RbUO3Cl (space group P21/m, no. 11) (+3% uniaxial strain along [100], other dimensions held) was studied in GGA-PBEsol, where its ε(0) equals 11.4.

Within GGA-PBEsol, Ga2AlAs2P (space group Imm2, no. 44) (remark: doubtful) is found to have an ε(0) of 13.4.